Calculated properties

- CoPtS$_2$Br$_2$ (R$\bar{3}$m): r2SCAN+rVV10 density 6.10 g/cm³, energy above competing phases 18 meV/atom, cohesive energy 3.89 eV/atom
- Heusler Co$_2$TiSn: PBE density 8.36 g/cm³, energy above competing phases -22 meV/atom, cohesive energy 4.99 eV/atom, states at Fermi level 0.26 per eV per atom; vs measured: density 8.49 g/cm³ (AlCu2Mn type, X-ray density)
- La$_2$SbO$_2$ (I4/mmm): r2SCAN density 6.22 g/cm³, cohesive energy 6.17 eV/atom, states at Fermi level 0.168 per eV per atom
- Rb3I2 (R-3m): optB86b-vdW density 2.94 g/cm³, energy above competing phases 43 meV/atom, states at Fermi level 0.21 per eV per atom
- Ca$_3$GdSi$_8$ (P$\bar{4}$m2): r2SCAN density 3.42 g/cm³, energy above competing phases 22 meV/atom, cohesive energy 4.42 eV/atom, states at Fermi level 0.25 per eV per atom
- LiEuCl3 (Pnma): r2SCAN density 4.06 g/cm³, energy above competing phases 34 meV/atom, cohesive energy 3.98 eV/atom
- La$_3$BC$_3$ (P4/mmm): r2SCAN density 5.87 g/cm³, energy above competing phases 51 meV/atom, states at Fermi level 0.184 per eV per atom
- MgOsN2 (I-42d), no spin: r2SCAN density 8.06 g/cm³, cohesive energy 4.94 eV/atom, states at Fermi level 0.254 per eV per atom
- SeI$_3$Cl (I$\bar{4}$3m): r2SCAN+D4 density 4.54 g/cm³, energy above competing phases 83 meV/atom
- BaHg$_2$Zn$_2$ (I4/mmm): r2SCAN density 8.82 g/cm³, energy above competing phases 74 meV/atom, cohesive energy 1.51 eV/atom, states at Fermi level 0.62 per eV per atom
- Pb5O2F6 (P1): PBE density 6.79 g/cm³, energy above competing phases 43 meV/atom, cohesive energy 4.09 eV/atom
- TlAgS$_2$ (I$\bar{4}$2d): r2SCAN+rVV10 density 6.18 g/cm³, energy above competing phases 21 meV/atom, cohesive energy 3.12 eV/atom
- NiWN$_2$ (P6$_3$/mmc): r2SCAN+rVV10 density 11.88 g/cm³, energy above competing phases 6 meV/atom, cohesive energy 6.11 eV/atom, states at Fermi level 0.11 per eV per atom
- HfPtGe (Pnma): r2SCAN density 14.71 g/cm³, energy above competing phases 108 meV/atom, cohesive energy 6.27 eV/atom, states at Fermi level 0.051 per eV per atom
- Lu$_2$HgTe$_4$ (P$\bar{3}$m1): r2SCAN+rVV10 density 7.38 g/cm³, energy above competing phases 87 meV/atom, cohesive energy 3.91 eV/atom
- cubic Ca3AsBr3 (Pm-3m): r2SCAN density 3.48 g/cm³, energy above competing phases 6 meV/atom, cohesive energy 3.92 eV/atom
- MgMnSi (P4/nmm): r2SCAN density 3.39 g/cm³, energy above competing phases 106 meV/atom, cohesive energy 3.38 eV/atom, states at Fermi level 0.24 per eV per atom
- Co$_5$O$_8$ (Imm2): r2SCAN+U density 5.44 g/cm³, energy above competing phases 101 meV/atom
- TlCaCl$_3$ (Pnma): r2SCAN+rVV10 density 4.10 g/cm³, energy above competing phases 8 meV/atom, cohesive energy 3.88 eV/atom; vs measured: TlCaCl3 (phase not stated): density 3.77 g/cm³
- CsPbBiF6 (C2/m): r2SCAN density 6.53 g/cm³, energy above competing phases 30 meV/atom, cohesive energy 3.90 eV/atom
- Th$_2$CTe$_2$ (R$\bar{3}$m): r2SCAN+rVV10 density 8.35 g/cm³, energy above competing phases 388 meV/atom, cohesive energy 5.87 eV/atom, states at Fermi level 0.18 per eV per atom
- CaAu$_2$Al$_2$ (P4/nmm): r2SCAN density 8.06 g/cm³, cohesive energy 3.91 eV/atom, states at Fermi level 0.39 per eV per atom
- Ni$_2$Ag$_{15}$O$_3$ (P$\bar{3}$m1): PBEsol density 10.01 g/cm³, states at Fermi level 0.37 per eV per atom
- NO$_2$ (Cmc2$_1$): r2SCAN+D4 density 1.92 g/cm³, energy above competing phases 85 meV/atom; vs measured: NO2 (solid, Im-3): density 1.979 g/cm³ (78 K)
- LiMn$_2$O$_4$ (Imma): r2SCAN+U+rVV10 density 4.30 g/cm³; vs measured: LiMn2O4 (spinel, Fd-3m): density 4.2 g/cm³
- CdThF$_6$ (Pmma): r2SCAN density 7.66 g/cm³, cohesive energy 5.23 eV/atom
- Cs$_3$AgCoO$_4$ (Immm): r2SCAN density 4.40 g/cm³, energy above competing phases 43 meV/atom, cohesive energy 3.56 eV/atom
- SrNb$_3$O$_6$ (P6$_3$22), spin polarization neglected: r2SCAN density 5.37 g/cm³, cohesive energy 6.66 eV/atom, states at Fermi level 0.286 per eV per atom
- TlSe-type TlS: r2SCAN+rVV10 density 7.61 g/cm³, energy above competing phases -1 meV/atom, cohesive energy 3.04 eV/atom; vs measured: density 7.61 g/cm³ (tetragonal)
- K$_3$GaF$_4$ (R3m): r2SCAN+rVV10 density 2.97 g/cm³, cohesive energy 3.84 eV/atom
- MnMoO4 (F-43m): r2SCAN+U density 2.16 g/cm³, energy above competing phases 83 meV/atom; vs measured: MnMoO4 (C2/m): density 4.05 g/cm³
- K$_2$CuSb (Cmcm): r2SCAN density 3.37 g/cm³, energy above competing phases 15 meV/atom, cohesive energy 2.45 eV/atom